Zr2Fe3Ir (R-3m) | DFT (r2SCAN) | fractional change in magnetic moment per fractional change in volume 1.06 | bulk modulus 164 GPa
rhombohedral Cs6RaBr8 (No. 148) | r²SCAN+rVV10 | cesium electric field gradient (V_zz) -2.54 ×10²¹ V/m² | (V_xx − V_yy)/V_zz at the Cs site 0.95 | modulus of the cesium nuclear quadrupole coupling e²Qq/h 0.211 MHz | highest nuclear quadrupole resonance frequency of cesium 0.041 MHz | radium electric field gradient (V_zz) 0.99 ×10²¹ V/m² | (V_xx − V_yy)/V_zz at the Ra site 0.00
cubic La4Pd12Al (No. 229) | DFT (r2SCAN) | ħω_p (intraband, unscreened) 3.13 eV | lowest plasmon energy 10.55 eV | absorptance averaged over the solar spectrum in the opaque limit 50 % | daylight transmittance of a 10 nm film 24 % | absorptive part ε_2 of the interband dielectric function averaged from 800 to 2500 nm 26
cubic La12MgNi6 (No. 204) | DFT (r2SCAN) | partial DOS of La 5d states at E_F per eV and La atom 1.05 | partial DOS of La 4f states at E_F per eV and La atom 0.097 | partial DOS of Ni 3d states at E_F per eV and Ni atom 0.26